Simulation summary

compound  space group  system  theory  harmonic mean of the directional hole effective masses [m_0]  total energy per atom referenced to zero strain [meV per atom]  average in-plane stress (tensile positive) [GPa]
monoclinic C2H2N4O12  P21/c  -2.4% isotropic strain within the (010) plane  r²SCAN+D3(BJ)  3.224  0.958  -0.620